First-principles data

fluorinated α-Al2O3(0001), θ(F) = 10.2 nm⁻², ligand transfer F* + GaCl3 → Cl* + GaFCl2, which hands Cl to a top Al atom (originally bonded to 2 O and 2 F), surface area of 1.37 nm² per cell by r2SCAN+rVV10 (remark: the starting site has a lower form) -> bond length of the newly formed Cl–Al bond in the product state 2.06 angstrom